DFT results

When a freestanding ZrO2 membrane with (001) faces and 6 cation layers, derived from the monoclinic P21/c polymorph (bare 2×1 supercell of 54 Å² with 2 Y substituting for Zr and 1 O vacancy, dopants in cation layer 2 from the surface) is calculated with one-shot HSE06 on r²SCAN+rVV10 orbitals and geometries (remark: not checked against measurements; includes a lasting rearrangement of the host), the solution energy relative to bixbyite Y2O3 and monoclinic ZrO2 is -0.088 eV per Y.
When a freestanding (101)-oriented tetragonal Hf0.5Zr0.5O2 (P42/nmc) thin film with a thickness of 6 cation layers (indexed on a 3.6 × 3.6 × 5.2 Å cell, Hf and Zr in alternate planes, with 2 H2O taken up on each face, doped with 2 Y for Hf and 1 O vacancy per 45 Å² cell, dopants in the second cation layer at the face with the higher vacuum level before doping) is calculated with LDA on r²SCAN+rVV10 geometries (remark: not checked against measurements), the solution energy relative to bixbyite Y2O3 and monoclinic HfO2 is -0.416 eV per Y.